- MgAuInS2 (space group P21/m): r2SCAN+rVV10 ρ$_{calc}$ 6.40 g/cm^3, energy above the lowest-energy combination of other phases 56 meV/atom, cohesion energy 3.81 eV/atom, N(E$_{F}$) 0.08 per eV per atom